* Mg2CdZnSe4 in P3m1, No. 156, (11-20) face, 10.4 Å thick film: PBEsol ionization potential (IP) 5.83 eV
* CuAgB2F10 in P4, No. 75: HSEsol (remark: doubtful: the k-mesh, or the interpolation on it, may be too coarse) net spin moment 0.06 μ_B/atom
* Nb2W2S7Te in P1, No. 1: GFN1-xTB (tight binding) density of states N(E) averaged over approximately EF ± 0.4 eV 0.612 states/eV per atom
* LaSnSe in I4/mmm, No. 139, (100) face, 8.4 Å thick film: r2SCAN+SOC (remark: doubtful: it includes the strain energy of another functional's geometry) specific surface energy 0.83 J m-2
* Cu2VSe2S2 in Cmm2, No. 35: rev-vdW-DF2 ΔHf -0.48 eV/atom
* Hf3FePt12 in P4/mmm, Ta substituting for Hf (site 1 of 2), 1 in 6: optPBE-vdW (remark: doubtful: it includes the strain energy of another functional's geometry) substitution energy 1.78 eV
* Ga2Al2AsSb3 in P1, No. 1, point defect Ga_Al^0 (next to 1 As and 3 Sb), 32-atom simulation cell: HSE06 theoretical widest gap in the density of states around EF 1.002 eV, theoretical E_gap (HOMO-LUMO) 1.002 eV
* Y2RhGa3, (10-10) film, about 14 Å thick (on the ordered crystal's own axes), with In for the outermost Ga: HSEsol theoretical band gap 0.00 eV
* Ge5Si in P21/m: r2SCAN-L (remark: doubtful: it includes the strain energy of another functional's geometry) ΔHf 0.01 eV/atom
* RhF3 in Fd-3m, No. 227, point defect V_F^0, 32-atom simulation cell: HSE06 (remark: doubtful) theoretical E_gap (HOMO-LUMO) 0.850 eV
* Rh5Al, slab cut parallel to the (101) plane, approx. thickness: 11 Å, orientation: {331} (parent cubic basis): HSE06 workfunction 4.60 eV
* BeZn3S4 in I-42m, No. 121, (100) face, 5.2 Å thick film: vdW-DF2 (remark: doubtful: it includes the strain energy of another functional's geometry) specific surface energy 1.22 J m-2
* ilmenite-type LiNbO3 in R-3: WC theoretical band gap 3.96 eV [experimental value: LiNbO3 (trigonal, R3c): band gap 4.0 eV]
* HgAlGaTe2Se2 in P1, No. 1: HSE06 (remark: doubtful) mh* (harmonic average over directions) 0.334 m₀
* Ta2Mn in I4/mmm, No. 139, (001) face, 4.8 Å thick film: r2SCAN+SOC density of states N(E) averaged over approximately EF ± 0.2 eV 1.055 states/eV per atom, highest spin moment of any atom 0.971 Bohr magnetons, largest orbital moment magnitude on any atom 0.012 Bohr magnetons
* MgCd4S2Te3 in R3m: r2SCAN theoretical widest gap in the density of states around EF 0.555 eV, theoretical E_gap (HOMO-LUMO) 0.555 eV
* BaAl2Te4 in P4/nbm, No. 125, (101) face, 5.2 Å thick film: HISS electron affinity (EA) 2.75 eV
* HfRh2Al5 in I4/mmm, No. 139, (100) face, 6.1 Å thick film: HSE06 theoretical band gap 0.00 eV
* TaNiSi in Pnma: TM (remark: doubtful: it includes the strain energy of another functional's geometry) ΔHf -0.79 eV/atom
* PuRh3 in Pm-3m, No. 221, (111) face, 6.8 Å thick film: HISS (remark: doubtful: the cells may be in different spin or electronic states, so their differences needn't come from the stated change) workfunction 3.75 eV
* CuCd2AlSe4 in I-4, No. 82: B3PW91 theoretical band gap 1.87 eV
* MgCdZn2O4 in Pmm2, No. 25, point defect Hg_Zn, 1 out of 8: PET-OMAD-S (machine-learned potential) substitution energy 2.51 eV
* Ta3Ru4Al in R-3m, No. 166, (11-20) face, 10.9 Å thick film: HSE06 theoretical band gap 0.00 eV
* TaPd in P4/nmm, As substituting for Ta, 1 in 16: r2SCAN substitution energy 0.51 eV
* Mo4CrW3Mn4Al4 in P-43m: PBEsol+DMFT (remark: not the ground state) theoretical band gap 0.00 eV
* CaLa3Te4 in P6_3/mmc, No. 194, point defect Se_Te (next to 3 Ca and 3 La), 3.12% Se doping: HSE03 density of states N(E) averaged over approximately EF ± 0.4 eV 0.483 states/eV per atom
* Cs3Bi2Cl9 in P321, (0001) surface, 9.4 Å film: N12-SX (remark: doubtful: it includes the strain energy of another functional's geometry) specific surface energy 0.04 J m-2
* Ir2Pt, slab cut parallel to the (010) plane, approximately 12 Å thick, with Co on the outermost Ir sites: HSE06 theoretical band gap 0.00 eV
* Heusler MgNi2In in Fm-3m, No. 225, point defect Pb_Mg, 1 out of 8: MS1 density of states N(E) averaged over approximately EF ± 0.4 eV 0.599 states/eV per atom
* Sn3Ge4 in C2/m: PBEsol atomic volume 27.7 Å^3/atom
* Mg4YAu5 in P4/mmm, No. 123, point defect Cd_Mg (next to 8 Au and 6 Mg), 1 out of 16: PET-OMat-S (machine-learned potential) substitution energy 0.77 eV
* α-V2O5 in Pmmn, Na substituting for V, 1 in 8: HSE06 theoretical widest gap in the density of states around EF 3.194 eV, theoretical E_gap (HOMO-LUMO) 3.194 eV, net magnetic moment of the simulation cell (spin only) 2 Bohr magnetons, highest spin moment of any atom 0.862 Bohr magnetons [experimental value: undoped V2O5 (Pmmn): band gap 2.3 eV]